Calculations on LaCoZn in P$\bar{6}$2m with r2SCAN yield a near-Fermi-level density of states (DOS, window half-width ≈ 0.2 eV) of 0.663 states/eV per atom.

With LDA, we obtain for HfS2 in P-3m1 (on the lattice of PtS2) a near-Fermi-level density of states (DOS, window half-width ≈ 0.2 eV) of 0.096 states/eV per atom.

With r2SCAN, we obtain for B20 PtAl in P213 (+0.5% uniaxial strain along [110]) a near-Fermi-level density of states (DOS, window half-width ≈ 0.2 eV) of 0.193 states/eV per atom, an energy relative to the unstrained structure of 0.253 meV/atom and a σ (uniaxial, tension positive) of 1.088 GPa.

Calculations on Mo3MnAl2C2 in P3m1 with PBEsol yield a near-Fermi-level density of states (DOS, window half-width ≈ 0.2 eV) of 0.467 states/eV per atom, a DOS spin polarization near E$_{F}$ of -26.39 % and a largest local spin magnetic moment μ$_{spin}$ of 1.701 μB.

Calculations on FeCoPtNi in Pmmm with WC yield a near-Fermi-level density of states (DOS, window half-width ≈ 0.2 eV) of 0.750 states/eV per atom, an average Fermi velocity of 3.609 10⁵ m/s, a DOS spin polarization near E$_{F}$ of -34.88 % and a largest local spin magnetic moment μ$_{spin}$ of 2.869 μB.

With HSE06, we obtain for CoPtPd$_{2}$ in I$\bar{4}$m2 a near-Fermi-level density of states (DOS, window half-width ≈ 0.2 eV) of 0.647 states/eV per atom, a DOS spin polarization near E$_{F}$ of -50.86 % and a largest local spin magnetic moment μ$_{spin}$ of 2.602 μB.

Calculations on NbCu$_{7}$ in Fm$\bar{3}$m (under biaxial strain of +1.6% in the (001) plane) with PBEsol (remark: doubtful) yield a near-Fermi-level density of states (DOS, window half-width ≈ 0.2 eV) of 0.672 states/eV per atom and a largest local spin magnetic moment μ$_{spin}$ of 0.847 μB.

With r2SCAN, we obtain for Fe$_{2}$CoAlC in P4/mmm (P = 6 GPa) a near-Fermi-level density of states (DOS, window half-width ≈ 0.2 eV) of 0.550 states/eV per atom, a DOS spin polarization near E$_{F}$ of -40.49 % and a largest local spin magnetic moment μ$_{spin}$ of 2.043 μB.

With r2SCAN, we obtain for HfMoPtS6 in P3m1 a near-Fermi-level density of states (DOS, window half-width ≈ 0.2 eV) of 0.167 states/eV per atom.

With HSE06, we obtain for VNbWRu3 in P4mm a near-Fermi-level density of states (DOS, window half-width ≈ 0.2 eV) of 0.555 states/eV per atom.

Calculations on PbSi4C4Sn in Cm with rMS-RPBEl yield a near-Fermi-level density of states (DOS, window half-width ≈ 0.2 eV) of 0.148 states/eV per atom.

Calculations on Mo$_{2}$Al$_{3}$ in I4/mmm with WC yield a near-Fermi-level density of states (DOS, window half-width ≈ 0.2 eV) of 0.518 states/eV per atom.

With HSE06, we obtain for CoVAl in I4mm a near-Fermi-level density of states (DOS, window half-width ≈ 0.2 eV) of 0.524 states/eV per atom and an average Fermi velocity of 4.075 10⁵ m/s.

With SOGGA, we obtain for tantalum digermanide (TaGe$_{2}$) in C2/m a near-Fermi-level density of states (DOS, window half-width ≈ 0.2 eV) of 0.521 states/eV per atom.

With SOGGA, we obtain for PdAgSn in P4/nmm a near-Fermi-level density of states (DOS, window half-width ≈ 0.2 eV) of 0.424 states/eV per atom.

With HSE06, we obtain for Fe$_{4}$PtPd$_{3}$ in P4/mmm (lattice fixed to that of Fe$_{4}$CoPd$_{3}$) a near-Fermi-level density of states (DOS, window half-width ≈ 0.2 eV) of 0.419 states/eV per atom, a DOS spin polarization near E$_{F}$ of -58.89 % and a largest local spin magnetic moment μ$_{spin}$ of 3.466 μB.